Calculated properties

Within r²SCAN, Nb_i diffusion in HfB2 (P6/mmm) is found to have a local magnetic moment on Nb in the most stable configuration of 0 Bohr magnetons, a relaxation volume in the lowest-energy state of 33.1 Å³, a minimum Nb-B distance in the ground state of 1.99 angstrom and a minimum Nb-Hf distance in the ground state of 2.48 angstrom. Within RPBE on r2SCAN geometries, niobium diffusion by exchange with a vacancy in AlIr (Pm-3m) (replacing iridium, with an iridium-site vacancy as its partner) is found to have a μ(Nb) at the transition state of 0.49 Bohr magnetons.